DFT results

## ordered Sn0.5Ge0.5 in P-6m2
PBEsol results
mean density of states in a window of roughly ±0.2 eV centred on EF: 0.051 states/eV per atom